DFT results

| compound | method | result |
|---|---|---|
| gas-phase protolysis Pt(CH3)2CpF + HF → Pt(CH3)CpF2 + CH4 | ωB97X-D3(BJ) | entropy change from separated reactants to the transition state on the singlet potential energy surface at 298 K and 1 bar -138.3 J/(mol K); vibrational zero-point component of Δ‡H on the singlet PES referenced to the separated reactants -2.6 kJ mol⁻¹ |
| gas-phase reaction Al(CH3)2Cl + CH3CH2OH → Al(CH3CH2O)(CH3)Cl + CH4 | ωB97X-D3(BJ) | entropy change from separated reactants to the transition state on the singlet potential energy surface at 298 K and 1 bar -177.8 J/(mol K); vibrational zero-point component of Δ‡H on the singlet PES referenced to the separated reactants -3.0 kJ mol⁻¹ |
| gas-phase oxidative addition WCp2 + SiH2Cl2 → W(SiH2Cl)Cp2Cl | ωB97X-D3(BJ) | standard entropy of activation at 298 K (p° = 1 bar) on the triplet surface with respect to infinitely separated reactants -178.4 J/(mol K); ZPE correction to ΔH‡ (triplet surface, relative to separated reactants) 7.9 kJ mol⁻¹ |
| gas-phase reaction Si(CH3)4 + CH3SH → Si(CH3)3(SCH3) + CH4 | ωB97X-D3(BJ) | entropy change from separated reactants to the transition state on the singlet potential energy surface at 298 K and 1 bar -156.3 J/(mol K); vibrational zero-point component of Δ‡H on the singlet PES referenced to the separated reactants 1.8 kJ mol⁻¹ |